compound; space group; system; theory; remark; result
CrIn2Se2S2; Imma, No. 74; ferromagnetic configuration; LDA; doubtful: it includes the strain energy of another functional's geometry; ΔH_f -0.55 eV per atom
Ti2InN; R-3m, No. 166; -; GGA-PBEsol; -; ΔH_f -1.19 eV per atom
CH7N7O4; Pc, No. 7; -; rVV10; doubtful: the cell isn't fully relaxed; hole effective mass (harmonic mean over directions) 4.504 mₑ
Nb3MoSe2Te6; P3m1, No. 156; uniaxially strained by -1.5% along [1-100], zero transverse strain; r²SCAN-L; -; near-Fermi-level density of states (DOS, window half-width ≈ 0.4 eV) 0.681 states/eV per atom
CaIr2In2; I4/mmm, No. 139; relaxed from I4/mmm; GGA-PBEsol; -; "crystal density 10.23 g/cm^3; mean nearest-neighbor separation 2.703 Å; cell length a 4.383 Å; unit-cell edge length c 11.05 Å; min. NN distance for Ir 2.404 Å"
Cs2FeF5; P4/mmm; -; MS1; doubtful: it includes the strain energy of another functional's geometry; ΔH_f -2.63 eV per atom
Mn2Co3Si; Cmmm, No. 65; (001) in-plane biaxial strain of +1.5%; GGA-PBEsol; -; "first-shell Mn bond distance (max.) 2.839 Å; perpendicular strain ε_⊥ along the (001) normal -1.556 %"
BaAl2V2O8; P-3, No. 147; -; SCAN; doubtful: it includes the strain energy of another functional's geometry; ΔH_f -2.99 eV per atom